First-principles data

CaYCu2Ga4 (Amm2) was studied in r2SCAN+SOC, where its density of states within about 0.2 eV of the Fermi level equals 0.266 states/eV per atom.

A (100) thin film of HfPd2Au6 (~12 Å thick, indexed on the ordered crystal's axes, outermost Au replaced by Cu) was studied in r2SCAN, where its density of states within about 0.2 eV of the Fermi level equals 0.398 states/eV per atom.

CoNiInSb (P21) was studied in vdW-DF2, where its density of states within about 0.2 eV of the Fermi level equals 0.603 states/eV per atom.

PdAuAg4 (C2/m) was studied in AM05, where its density of states within about 0.2 eV of the Fermi level equals 0.268 states/eV per atom.

Within r2SCAN-L, a sheet of PdSeS (P3m1) (3 layers) is found to have a density of states within about 0.2 eV of the Fermi level of 0.344 states/eV per atom.

Within PBEsol, Sr2FeAuO6 (R-3) (remark: not the ground state) is found to have a density of states within about 0.2 eV of the Fermi level of 0.253 states/eV per atom, a spin polarisation near the Fermi level of -22.79 % and a largest spin moment on one atom of 2.622 μB.

The (1 0 1) surface of V8Ru (I4/mmm) (8.4 Å thick film) was studied in PBEsol, where its density of states within about 0.2 eV of the Fermi level equals 1.234 states/eV per atom.

Within LDA, the (0 1 0) surface of HfAu5 (C2/m) (7.9 Å thick film) (remark: doubtful) is found to have a density of states within about 0.2 eV of the Fermi level of 0.473 states/eV per atom.

Within HISS, the (0 1 0) surface of Ca2Pt2In (C2/c) (5.6 Å thick film) is found to have a density of states within about 0.2 eV of the Fermi level of 0.364 states/eV per atom.

The (1 0 0) surface of Sc2PdCu2 (P4/mbm) (13.7 Å thick film) was studied in BEEF-vdW, where its density of states within about 0.2 eV of the Fermi level equals 0.797 states/eV per atom.

Within r2SCAN, the (1 1 0) surface of CaPdBi (F-43m) (11.8 Å thick film) is found to have a density of states within about 0.2 eV of the Fermi level of 0.569 states/eV per atom.

Within HISS, a 2D sheet of TaMoSe4 (Pmma) (4 monolayers) is found to have a density of states within about 0.2 eV of the Fermi level of 0.369 states/eV per atom.

Within r2SCAN+rVV10, the (1 0 0) surface of CaGa2Al2 (P4/nmm) (8.6 Å thick film) is found to have a density of states within about 0.2 eV of the Fermi level of 0.375 states/eV per atom.

Ag2Cu4Al (R3m) was studied in mBEEF, where its density of states within about 0.2 eV of the Fermi level equals 0.290 states/eV per atom.

A (10-10) thin film of TaAu5 (~13 Å thick ({11-20} of the parent hexagonal lattice), outermost Au replaced by Hg) was studied in LDA, where its density of states within about 0.2 eV of the Fermi level equals 0.552 states/eV per atom.

Within r2SCAN, the (1 0 0) surface of LaRuCoB2 (I-4m2) (5.6 Å thick film) is found to have a density of states within about 0.2 eV of the Fermi level of 0.569 states/eV per atom.